ordered Sc₀.₅Al₀.₅N in Cmmm, #65 by PET-OMAD-S (machine-learned potential) (remark: without LO-TO splitting) -> highest-frequency Γ mode without LO–TO splitting 667 1/cm
In1 N6 Sc2 Y3 in P4/mmm, #123 by PET-MAD-S 1.6 (machine-learned potential) (remark: without LO-TO splitting) -> highest-frequency Γ mode without LO–TO splitting 623 1/cm